Simulation summary

1. orthorhombic Ti$_{2}$PbBaO$_{6}$ [Amm2, #38], neutral $\mathrm{V_{Ti}}$ defect, calculated in a cell of 30 atoms: ωB97X calculated ε(lowest unoccupied) − ε(highest occupied) 5.798 eV
2. Hf2Co12Si7 [P-6], Pt substituting for Co (4-fold site), 1 in 24: HSE06 calculated ε(lowest unoccupied) − ε(highest occupied) 0.000 eV